DFT results

SiO2(101) (α-cristobalite, single SiOH: 4.9 nm⁻²), surface O atom (bonded to Si, and to Si of the adsorbate; level with the adsorbate-free surface's top heavy atom) beside the adsorbed product of the step O-SiMe2(OMe)* + O3 → O-SiMe(OMe)(OOOMe)* (earlier: SiMe2(OMe)2 binds at O-H and loses OMe as MeOH), coverage = 0.61/nm2; r2SCAN+rVV10 (remark: the product may have lower forms); O–Si bond length 1.61 Å; O–Si bond length to the adsorbate 1.60 Å